1. Au3Lu [Pmmn, orthorhombic]: DFT (PBEsol) near-Fermi-level density of states (DOS, window half-width ≈ 0.2 eV) 0.336 states/eV per atom
2. Sc2PdSi2 [P4/mbm]: DFT (PBEsol) near-Fermi-level density of states (DOS, window half-width ≈ 0.2 eV) 0.547 states/eV per atom, polycrystalline shear modulus in the Voigt-Reuss-Hill approximation 80.87 GPa, VRH Young's modulus 200.7 GPa, C11 222.7 GPa, C12 94.35 GPa, C13 81.75 GPa